Q: What does r2SCAN molecular dynamics give for the recoil ejection of F from the surface of initially bare Mo(100), then modified (added F: 1.3 per nm²) (kick along the outward normal to the F atom, which has 2 F-Mo bonds to the surface and is outermost, 0.79 nm² cell at 0 K, one trajectory after a recoil of 5.767 eV) (remark: the fragment may still share charge with the slab where its flight was stopped)?
A: The highest force resisting the escape of F from the surface is 2.68 eV/Å, the upward displacement of the F atom at maximum force is 0.54 Å, the zenith angle of the direction of travel as the ejected F clears the surface is 0 deg, the lateral kinetic energy of the F atom as it clears the surface is 0.00 eV, the kinetic energy Ek of the slab as the fluorine atom comes free of the surface is 0.04 eV and the maximum atomic displacement in the slab as the F atom clears the surface is 0.06 Å.